formula	space group	case	experiment	theory	remark	total magnetic moment per atom [Bohr magnetons per atom]
Ce2MnCuSi4	Amm2	-	-	DFT (PBEsol)	-	0.2
TiNbCu<sub>4</sub>Al<sub>2</sub>	P4/mmm	-	-	DFT (PBEsol)	doubtful	0.1
PaAsSe	P4/nmm	-	-	PBEsol+SOC	doubtful	0.0
beta-cobalt metal	-	uniaxial [001] strain of -2%	unstrained Co (fcc, Fm-3m): saturation moment per atom = 1.75 μB	DFT (PBEsol)	-	1.6